First-principles data

Task: estimate the SevenNet-0 (machine-learned potential) result for Cs2BiOF5 in I4mm.
Answer: volume 24.3 Å³ per atom

Q: What does mTASK give for AlB2P2As in Imm2 (+0.5% biaxial strain in the (100) plane)?
A: The calculated band gap is 0.82 eV.

Q: What does DFT-PBEsol give for SrBaNBr in R-3m?
A: The mean electron effective mass is 0.55 electron masses.

Q: What does HISS give for Pd2CuSn4 in R-3m (at 2 GPa)?
A: The calculated band gap is 0.00 eV.

Task: estimate the DFT-PBEsol result for Rb3Br2Cl in Cmcm (on the lattice of Cs3Br2Cl).
Answer: lowest optical phonon at the zone centre (negative if imaginary) 10.84 cm⁻¹, mean electronic relative permittivity 2.353 and long-wavelength refractive index (mean over directions) 1.534

Task: estimate the DFT (r2SCAN) result for Ba2SrCl6 in P-62m (+3% shear strain between [1-100] and [0001]).
Answer: lowest optical phonon at the zone centre (negative if imaginary) 54.40 cm⁻¹, mean electronic relative permittivity 3.099 and long-wavelength refractive index (mean over directions) 1.760

Task: estimate the rVV10 result for MgVI4 in R-3m (remark: doubtful).
Answer: hole mass (harmonic mean over directions) 4.200 m_e

Q: What does hybrid DFT (HSE06) give for Al2B3P5 in Imm2 (remark: doubtful: it includes the strain energy of another functional's geometry)?
A: The formation energy is -0.39 eV per atom.